Relaxed structures from a DFT study of atomic Cl adsorbed on Ni-terminated δ-Ni2Si(100) (axes b < a < c) precovered with 5.7 Cl per nm²

They can include metastable forms and reference structures, such as a clean host or a free molecule. Learned potentials proposed many of the starting structures, and made any amorphous part.

A slab (Cl7Ni48Si24), relaxed in rev-vdW-DF2 with the first 32 atoms held:
79
Lattice="10.2355 0 0 -0.551 10.2207 0 0 0 22.5" pbc="T T F"
Ni 0.311 1.679 6
Ni 7.85 4.234 6
Ni 5.154 6.789 6
Ni 2.457 9.344 6
Ni 4.737 0.949 6.646
Ni 2.041 3.504 6.646
Ni 9.58 6.059 6.646
Ni 6.883 8.614 6.646
Si 9.008 0.055 6.872
Si 6.311 2.61 6.872
Si 3.615 5.165 6.872
Si 0.918 7.72 6.872
Si 2.542 1.332 7.232
Si -0.155 3.887 7.232
Si 7.384 6.443 7.232
Si 4.687 8.998 7.232
Ni 8.507 2.226 7.459
Ni 5.81 4.782 7.459
Ni 3.114 7.337 7.459
Ni 0.417 9.892 7.459
Ni 6.777 0.401 8.104
Ni 4.081 2.956 8.104
Ni 1.384 5.511 8.104
Ni 8.923 8.067 8.104
Ni 0.762 2.154 8.508
Ni 8.3 4.709 8.508
Ni 5.604 7.264 8.508
Ni 2.907 9.819 8.508
Ni 9.268 0.329 9.154
Ni 6.571 2.884 9.154
Ni 3.874 5.439 9.154
Ni 1.178 7.994 9.154
Si 4.985 1.209 9.297
Si 2.287 3.765 9.297
Si 9.828 6.326 9.302
Si 7.136 8.876 9.302
Si 8.743 2.484 9.785
Si 6.064 5.049 9.759
Si 3.358 7.586 9.785
Si 0.661 10.15 9.775
Ni 2.783 1.587 9.919
Ni 0.088 4.143 9.901
Ni 7.633 6.706 9.919
Ni 4.93 9.254 9.901
Ni 4.511 3.41 10.525
Ni 7.215 0.834 10.561
Ni 1.792 5.972 10.561
Ni 9.355 8.523 10.553
Ni 0.345 1.744 11.024
Ni 2.521 9.382 11.024
Ni 7.86 4.266 11.081
Ni 5.185 6.801 11.081
Ni 9.572 6.009 11.539
Ni 6.834 8.604 11.539
Ni 4.737 0.922 11.554
Ni 2.014 3.503 11.554
Si 6.277 2.575 11.91
Si 3.583 5.129 11.91
Si 0.857 7.677 11.98
Si 8.417 10.212 11.98
Si 2.582 1.375 12.291
Si -0.178 3.843 12.275
Si 7.35 6.407 12.264
Si 4.645 8.972 12.275
Ni 0.396 9.87 12.254
Ni 8.481 2.187 12.353
Ni 5.786 4.756 12.414
Ni 3.076 7.309 12.353
Ni 4.114 2.991 12.936
Ni 8.914 8.057 12.901
Ni 6.802 0.439 13.024
Ni 1.422 5.537 13.024
Cl 1.807 0.556 14.209
Cl 0.202 4.242 14.437
Cl 5.022 9.372 14.437
Cl 8.077 1.641 14.508
Cl 5.166 4.103 14.523
Cl 2.551 6.878 14.508
Cl 7.834 6.916 14.457

A slab (Cl7Ni48Si24), relaxed in rev-vdW-DF2 with the first 32 atoms held:
79
Lattice="10.2355 0 0 -0.551 10.2207 0 0 0 22.5" pbc="T T F"
Ni 0.311 1.679 6
Ni 7.85 4.234 6
Ni 5.154 6.789 6
Ni 2.457 9.344 6
Ni 4.737 0.949 6.646
Ni 2.041 3.504 6.646
Ni 9.58 6.059 6.646
Ni 6.883 8.614 6.646
Si 9.008 0.055 6.872
Si 6.311 2.61 6.872
Si 3.615 5.165 6.872
Si 0.918 7.72 6.872
Si 2.542 1.332 7.232
Si -0.155 3.887 7.232
Si 7.384 6.443 7.232
Si 4.687 8.998 7.232
Ni 8.507 2.226 7.459
Ni 5.81 4.782 7.459
Ni 3.114 7.337 7.459
Ni 0.417 9.892 7.459
Ni 6.777 0.401 8.104
Ni 4.081 2.956 8.104
Ni 1.384 5.511 8.104
Ni 8.923 8.067 8.104
Ni 0.762 2.154 8.508
Ni 8.3 4.709 8.508
Ni 5.604 7.264 8.508
Ni 2.907 9.819 8.508
Ni 9.268 0.329 9.154
Ni 6.571 2.884 9.154
Ni 3.874 5.439 9.154
Ni 1.178 7.994 9.154
Si 4.987 1.21 9.287
Si 2.291 3.763 9.288
Si 9.825 6.323 9.288
Si 7.131 8.877 9.287
Si 8.759 2.492 9.769
Si 6.05 5.046 9.778
Si 3.366 7.603 9.761
Si 0.668 10.145 9.779
Ni 2.788 1.586 9.907
Ni 0.092 4.147 9.897
Ni 7.624 6.702 9.907
Ni 4.937 9.261 9.912
Ni 1.812 5.962 10.517
Ni 7.22 0.867 10.566
Ni 4.514 3.399 10.551
Ni 9.342 8.522 10.551
Ni 0.324 1.691 11.056
Ni 7.863 4.246 11.056
Ni 5.167 6.83 11.086
Ni 2.499 9.359 11.086
Ni 4.733 0.931 11.532
Ni 2.033 3.449 11.531
Ni 9.525 6.048 11.531
Ni 6.866 8.609 11.532
Si 8.971 0.032 11.921
Si 6.292 2.571 11.921
Si 3.561 5.114 11.899
Si 0.871 7.661 11.9
Si -0.155 3.887 12.215
Si 2.52 1.278 12.266
Si 7.331 6.418 12.266
Si 4.656 8.965 12.271
Ni 5.767 4.746 12.361
Ni 3.066 7.285 12.394
Ni 0.385 9.846 12.36
Ni 8.51 2.229 12.451
Ni 1.363 5.49 12.913
Ni 6.819 0.444 13.018
Ni 4.106 2.976 13.004
Ni 8.941 8.093 13.003
Cl 2.888 1.688 14.425
Cl 7.714 6.814 14.425
Cl 5.036 9.37 14.43
Cl 5.311 4.225 14.5
Cl 2.445 6.607 14.494
Cl -0.084 9.337 14.499
Cl 8.019 1.688 14.552

A slab (Cl7Ni48Si24), relaxed in rev-vdW-DF2 with the first 32 atoms held:
79
Lattice="10.2355 0 0 -0.551 10.2207 0 0 0 22.5" pbc="T T F"
Ni 0.311 1.679 6
Ni 7.85 4.234 6
Ni 5.154 6.789 6
Ni 2.457 9.344 6
Ni 4.737 0.949 6.646
Ni 2.041 3.504 6.646
Ni 9.58 6.059 6.646
Ni 6.883 8.614 6.646
Si 9.008 0.055 6.872
Si 6.311 2.61 6.872
Si 3.615 5.165 6.872
Si 0.918 7.72 6.872
Si 2.542 1.332 7.232
Si -0.155 3.887 7.232
Si 7.384 6.443 7.232
Si 4.687 8.998 7.232
Ni 8.507 2.226 7.459
Ni 5.81 4.782 7.459
Ni 3.114 7.337 7.459
Ni 0.417 9.892 7.459
Ni 6.777 0.401 8.104
Ni 4.081 2.956 8.104
Ni 1.384 5.511 8.104
Ni 8.923 8.067 8.104
Ni 0.762 2.154 8.508
Ni 8.3 4.709 8.508
Ni 5.604 7.264 8.508
Ni 2.907 9.819 8.508
Ni 9.268 0.329 9.154
Ni 6.571 2.884 9.154
Ni 3.874 5.439 9.154
Ni 1.178 7.994 9.154
Si 4.985 1.209 9.297
Si 2.287 3.765 9.297
Si 9.828 6.326 9.302
Si 7.136 8.876 9.302
Si 8.742 2.484 9.785
Si 6.064 5.049 9.76
Si 3.358 7.586 9.785
Si 0.661 10.15 9.775
Ni 2.783 1.587 9.919
Ni 0.088 4.143 9.9
Ni 7.633 6.706 9.919
Ni 4.93 9.254 9.9
Ni 4.511 3.41 10.525
Ni 7.215 0.834 10.561
Ni 1.792 5.972 10.561
Ni 9.355 8.523 10.553
Ni 0.345 1.744 11.024
Ni 2.52 9.381 11.024
Ni 7.86 4.266 11.081
Ni 5.184 6.801 11.081
Ni 9.572 6.009 11.539
Ni 6.833 8.604 11.539
Ni 4.737 0.922 11.554
Ni 2.014 3.502 11.554
Si 6.277 2.575 11.91
Si 3.582 5.129 11.91
Si 0.856 7.676 11.98
Si 8.417 10.211 11.98
Si 2.582 1.375 12.29
Si -0.178 3.843 12.275
Si 7.35 6.407 12.263
Si 4.644 8.972 12.275
Ni 0.396 9.87 12.254
Ni 8.48 2.187 12.353
Ni 5.785 4.755 12.413
Ni 3.076 7.308 12.353
Ni 4.113 2.991 12.936
Ni 8.914 8.057 12.901
Ni 6.801 0.439 13.024
Ni 1.421 5.537 13.024
Cl 1.807 0.557 14.209
Cl 0.201 4.242 14.437
Cl 5.022 9.372 14.437
Cl 8.077 1.64 14.508
Cl 5.167 4.103 14.523
Cl 2.551 6.877 14.508
Cl 7.833 6.916 14.456

A slab (Cl7Ni48Si24), relaxed in rev-vdW-DF2 with the first 32 atoms held:
79
Lattice="10.2355 0 0 -0.551 10.2207 0 0 0 22.5" pbc="T T F"
Ni 0.311 1.679 6
Ni 7.85 4.234 6
Ni 5.154 6.789 6
Ni 2.457 9.344 6
Ni 4.737 0.949 6.646
Ni 2.041 3.504 6.646
Ni 9.58 6.059 6.646
Ni 6.883 8.614 6.646
Si 9.008 0.055 6.872
Si 6.311 2.61 6.872
Si 3.615 5.165 6.872
Si 0.918 7.72 6.872
Si 2.542 1.332 7.232
Si -0.155 3.887 7.232
Si 7.384 6.443 7.232
Si 4.687 8.998 7.232
Ni 8.507 2.226 7.459
Ni 5.81 4.782 7.459
Ni 3.114 7.337 7.459
Ni 0.417 9.892 7.459
Ni 6.777 0.401 8.104
Ni 4.081 2.956 8.104
Ni 1.384 5.511 8.104
Ni 8.923 8.067 8.104
Ni 0.762 2.154 8.508
Ni 8.3 4.709 8.508
Ni 5.604 7.264 8.508
Ni 2.907 9.819 8.508
Ni 9.268 0.329 9.154
Ni 6.571 2.884 9.154
Ni 3.874 5.439 9.154
Ni 1.178 7.994 9.154
Si 4.989 1.208 9.283
Si 2.286 3.769 9.283
Si 9.825 6.323 9.296
Si 7.134 8.874 9.296
Si 8.748 2.481 9.778
Si 6.054 5.039 9.765
Si 3.355 7.591 9.778
Si 0.662 10.15 9.761
Ni 2.788 1.592 9.899
Ni 0.089 4.142 9.9
Ni 7.622 6.694 9.919
Ni 4.929 9.255 9.899
Ni 9.323 8.489 10.516
Ni 7.23 0.832 10.565
Ni 4.508 3.407 10.559
Ni 1.79 5.987 10.565
Ni 0.333 1.751 11.07
Ni 7.858 4.254 11.073
Ni 5.173 6.798 11.073
Ni 2.528 9.37 11.07
Ni 4.728 0.937 11.523
Ni 2.03 3.494 11.523
Ni 9.563 6.008 11.533
Ni 6.832 8.595 11.533
Si 6.275 2.569 11.905
Si 3.576 5.126 11.905
Si 0.857 7.674 11.999
Si 8.415 10.212 11.999
Ni 0.391 9.865 12.148
Si 2.517 1.306 12.245
Si -0.184 3.846 12.263
Si 7.333 6.388 12.26
Si 4.648 8.967 12.263
Ni 8.468 2.19 12.383
Ni 5.768 4.737 12.418
Ni 3.08 7.296 12.383
Ni 8.922 8.066 12.866
Ni 6.788 0.433 13.018
Ni 4.091 2.968 13.016
Ni 1.416 5.524 13.018
Cl 2.831 1.638 14.417
Cl 0.191 4.234 14.425
Cl 7.837 6.92 14.427
Cl 5.015 9.361 14.425
Cl 8.002 1.664 14.528
Cl 5.272 4.214 14.536
Cl 2.578 6.803 14.528

A slab (Cl7Ni48Si24), relaxed in rev-vdW-DF2 with the first 32 atoms held:
79
Lattice="10.2355 0 0 -0.551 10.2207 0 0 0 22.5" pbc="T T F"
Ni 0.311 1.679 6
Ni 7.85 4.234 6
Ni 5.154 6.789 6
Ni 2.457 9.344 6
Ni 4.737 0.949 6.646
Ni 2.041 3.504 6.646
Ni 9.58 6.059 6.646
Ni 6.883 8.614 6.646
Si 9.008 0.055 6.872
Si 6.311 2.61 6.872
Si 3.615 5.165 6.872
Si 0.918 7.72 6.872
Si 2.542 1.332 7.232
Si -0.155 3.887 7.232
Si 7.384 6.443 7.232
Si 4.687 8.998 7.232
Ni 8.507 2.226 7.459
Ni 5.81 4.782 7.459
Ni 3.114 7.337 7.459
Ni 0.417 9.892 7.459
Ni 6.777 0.401 8.104
Ni 4.081 2.956 8.104
Ni 1.384 5.511 8.104
Ni 8.923 8.067 8.104
Ni 0.762 2.154 8.508
Ni 8.3 4.709 8.508
Ni 5.604 7.264 8.508
Ni 2.907 9.819 8.508
Ni 9.268 0.329 9.154
Ni 6.571 2.884 9.154
Ni 3.874 5.439 9.154
Ni 1.178 7.994 9.154
Si 4.985 1.219 9.292
Si 9.831 6.326 9.322
Si 7.14 8.88 9.31
Si 2.295 3.77 9.383
Si 8.75 2.472 9.771
Si 6.047 5.03 9.769
Si 3.348 7.583 9.782
Si 0.647 10.157 9.772
Ni 2.788 1.585 9.938
Ni 0.091 4.155 9.928
Ni 7.626 6.7 9.915
Ni 4.932 9.25 9.875
Ni 7.221 0.818 10.589
Ni 4.483 3.423 10.574
Ni 1.847 5.943 10.615
Ni 9.331 8.538 10.586
Ni 0.409 1.801 10.997
Ni 7.935 4.306 10.987
Ni 5.173 6.817 11.027
Ni 2.496 9.38 11.027
Ni 4.721 0.905 11.515
Ni 9.555 6.077 11.577
Ni 6.843 8.581 11.557
Ni 2.038 3.549 11.7
Si 6.305 2.554 11.886
Si 0.893 7.741 11.898
Si 8.383 10.214 12.026
Si 3.595 5.11 12.123
Ni 8.493 2.179 12.235
Ni 5.795 4.713 12.237
Si 4.646 8.968 12.17
Ni 0.36 9.904 12.24
Si 2.529 1.394 12.314
Si -0.132 3.933 12.302
Si 7.368 6.43 12.262
Ni 3.091 7.339 12.372
Ni 4.187 2.851 12.99
Ni 6.658 0.351 13.057
Ni 1.224 5.669 13.119
Ni 8.869 8.057 13.053
Cl 1.753 0.492 14.214
Cl 9.278 3.08 14.191
Cl 6.614 5.613 14.191
Cl 3.089 6.242 14.391
Cl 5.313 1.636 14.519
Cl 7.502 9.357 14.49
Cl -0.242 6.719 14.555
